DFT results

DFT-HSE06 predicts that migration of the Ta interstitial in α-GaN (path: the lowest for long-range travel within one plane, charge +2) (remark: a rival form or path lies close; not checked against measurements) has a pressure derivative of the migration barrier, dE_m/dP of 1.6 Å3.
DFT-PBEsol predicts that migration of the O interstitial in B31 NiSi (path: the lowest for long-range travel along one line) (remark: a rival form or path lies close; not checked against measurements) has a pressure derivative of the migration barrier, dE_m/dP of -0.1 Å3, a strain derivative of the migration barrier for biaxial strain in the (001) plane (tensile positive) of -49 meV/% and a change in migration barrier per unit tensile strain, uniaxial stress along [100] of -73 meV/%.
DFT-r2SCAN predicts that migration of the Ge interstitial in monoclinic HfO4Zr in No. 7 (an ordered alloy, path: the lowest for long-range travel along one line, charge 0) (remark: a rival form or path lies close; not checked against measurements) has a pressure derivative of the migration barrier, dE_m/dP of 3.0 Å3, a strain derivative of the migration barrier for biaxial strain in the (001) plane (tensile positive) of -27 meV/% and a change in migration barrier per unit tensile strain, uniaxial stress along [100] of 70 meV/%.
DFT-r2SCAN gives Ag-vacancy-assisted migration of Ag-site Pd in face-centered cubic Ag (path: the lowest for long-range travel) (remark: a rival form or path lies close; the same calculation in PBEsol missed its lab check) a pressure derivative of the migration barrier, dE_m/dP of 3.4 Å3, a minimum ∂Em/∂ε_biax over orientations, (111) plane, tensile strain positive of -24 meV/%, a strain derivative of the migration barrier for biaxial strain in the (111) plane (tensile positive), maximum over orientations of -24 meV/%, a minimum strain derivative of the migration barrier over orientations, uniaxial stress along [100] (tensile strain positive) of -57 meV/% and a maximum strain derivative of the migration barrier over orientations, uniaxial stress along [100] (tensile strain positive) of 24 meV/%.
DFT-r2SCAN predicts that Ru-vacancy-assisted migration of Ru-site Mg in hcp Ru (path: the lowest for long-range travel) (remark: a rival form or path lies close; the same calculation in PBEsol missed its lab check) has a pressure derivative of the migration barrier, dE_m/dP of 1.6 Å3, a strain derivative of the migration barrier for biaxial strain in the (001) plane (tensile positive) of -66 meV/%, a minimum strain derivative of the migration barrier over orientations, uniaxial stress along [100] (tensile strain positive) of -54 meV/% and a maximum strain derivative of the migration barrier over orientations, uniaxial stress along [100] (tensile strain positive) of 34 meV/%.
DFT-r2SCAN gives migration of the Li interstitial in diamond cubic Si (path: the lowest for long-range travel, charge +1) (remark: this method missed its lab check) a pressure derivative of the migration barrier, dE_m/dP of 2.7 Å3, a strain derivative of the migration barrier for biaxial strain in the (001) plane (tensile positive) of -21 meV/%, a minimum strain derivative of the migration barrier over orientations, uniaxial stress along [110] (tensile strain positive) of -22 meV/% and a maximum strain derivative of the migration barrier over orientations, uniaxial stress along [110] (tensile strain positive) of 3 meV/%.
DFT-r2SCAN gives As migration by the interstitial mechanism in diamond-cubic Ge in Fd-3m (path: the lowest for long-range travel, charge 0) (remark: a rival form or path lies close; this method missed its lab check) a pressure derivative of the migration barrier, dE_m/dP of 1.5 Å3, a minimum ∂Em/∂ε_biax over orientations, (001) plane, tensile strain positive of -79 meV/%, a strain derivative of the migration barrier for biaxial strain in the (001) plane (tensile positive), maximum over orientations of 133 meV/%, a minimum strain derivative of the migration barrier over orientations, uniaxial stress along [110] (tensile strain positive) of -46 meV/% and a maximum strain derivative of the migration barrier over orientations, uniaxial stress along [110] (tensile strain positive) of 85 meV/%.
DFT-PBEsol predicts that migration of the C interstitial in monoclinic O2Zr in No. 14 (path: the lowest for long-range travel along one line, charge +4) (remark: a rival form or path lies close; not checked against measurements) has a pressure derivative of the migration barrier, dE_m/dP of -14.4 Å3, a strain derivative of the migration barrier for biaxial strain in the (001) plane (tensile positive) of -78 meV/% and a change in migration barrier per unit tensile strain, uniaxial stress along [100] of 206 meV/%.
DFT-PBEsol predicts that N migration by the interstitial mechanism in Al in Fm-3m (path: the lowest for long-range travel) (remark: this method missed its lab check) has a pressure derivative of the migration barrier, dE_m/dP of -0.6 Å3, a minimum ∂Em/∂ε_biax over orientations, (111) plane, tensile strain positive of -16 meV/%, a strain derivative of the migration barrier for biaxial strain in the (111) plane (tensile positive), maximum over orientations of 14 meV/%, a minimum strain derivative of the migration barrier over orientations, uniaxial stress along [100] (tensile strain positive) of -20 meV/% and a maximum strain derivative of the migration barrier over orientations, uniaxial stress along [100] (tensile strain positive) of 42 meV/%.
DFT-HSE06 predicts that O-vacancy-assisted migration of O-site S in c-In2O3 (path: the lowest for long-range travel, charge +2) (remark: a rival form or path lies close; not checked against measurements) has a pressure derivative of the migration barrier, dE_m/dP of 9.0 Å3, a minimum ∂Em/∂ε_biax over orientations, (001) plane, tensile strain positive of -142 meV/%, a strain derivative of the migration barrier for biaxial strain in the (001) plane (tensile positive), maximum over orientations of -55 meV/%, a minimum strain derivative of the migration barrier over orientations, uniaxial stress along [110] (tensile strain positive) of -120 meV/% and a maximum strain derivative of the migration barrier over orientations, uniaxial stress along [110] (tensile strain positive) of 38 meV/%.
DFT-HSE06 gives Al-vacancy-assisted migration of Al-site In in w-AlN (path: the lowest for long-range travel within one plane, charge -3) (remark: a rival form or path lies close; not checked against measurements) a pressure derivative of the migration barrier, dE_m/dP of -1.7 Å3, a strain derivative of the migration barrier for biaxial strain in the (001) plane (tensile positive) of 140 meV/%, a minimum strain derivative of the migration barrier over orientations, uniaxial stress along [100] (tensile strain positive) of -12 meV/% and a maximum strain derivative of the migration barrier over orientations, uniaxial stress along [100] (tensile strain positive) of 162 meV/%.
DFT-PBEsol predicts that Ti migration by the vacancy mechanism in wurtzite ZnO in P63mc (path: the lowest for long-range travel within one plane, on Zn's site, paired with a vacancy of Zn, charge 0) (remark: a rival form or path lies close; not checked against measurements) has a pressure derivative of the migration barrier, dE_m/dP of -9.1 Å3, a strain derivative of the migration barrier for biaxial strain in the (001) plane (tensile positive) of 154 meV/%, a minimum strain derivative of the migration barrier over orientations, uniaxial stress along [100] (tensile strain positive) of -16 meV/% and a maximum strain derivative of the migration barrier over orientations, uniaxial stress along [100] (tensile strain positive) of 106 meV/%.